* La6Sb2AsBr6 (P-31m): vdW-DF2 (remark: doubtful: it includes the strain energy of another functional's geometry) energy of mixing from La2SbBr2 and La2AsBr2 in the P-3m1 structure 6.237 meV/atom